First-principles data

Calculations on In2MgS4 (P-3m1, No. 164) with HSE06 yield a calculated min. direct gap of 2.03 eV.
Calculations on PdLi2Sb2 (P21/c, No. 14) with HSE06 yield a calculated min. direct gap of 0.84 eV.
Calculations on LiLaCdAs2 (P-3m1) with HSE06 yield a calculated min. direct gap of 1.22 eV.
With r²SCAN, we obtain for Ra3MoO6 (P-1) a calculated min. direct gap of 2.47 eV.